With r²SCAN, we obtain for NaCl-type ScAs an E_form of -1.6 eV atom⁻¹. Measurements on it find a formation enthalpy of -272.7 kJ/mol (NaCl type, 298 K).